Calculated properties

Within GGA-PBEsol, the point defect Bi(Si) in TaSi₂ (space group P3₂12) (substituted fraction x = 1/18) is found to have an electronic density of states near the Fermi level (within about 0.4 eV) of 0.310 states/eV per atom. Hf₂ZnSi (space group P2₁/m) was studied in GGA-PBEsol, where its electronic density of states near the Fermi level (within about 0.2 eV) equals 0.547 states/eV per atom. Within optPBE-vdW, the neutral point defect Va(Na) (site 4 of 4) in Na₄FeO₃ (space group Cc) (32-atom host supercell, chemical potentials taken from the elemental phases) (remark: doubtful: it includes the strain energy of another functional's geometry) is found to have a formation energy of 1.39 eV. The point defect Ag(Ti) in ilmenite-type ZnTiO₃ (substituted fraction x = 1/8) was studied in TPSSh, where its calculated widest band gap in the vicinity of the Fermi level equals 2.087 eV, its calculated highest occupied to lowest unoccupied eigenvalue gap equals 0.000 eV, its total spin moment per cell equals 1 μB and its largest on-site spin moment equals 0.357 μB. When undoped ZnTiO3 (R-3) is measured, the band gap is 3.06 eV.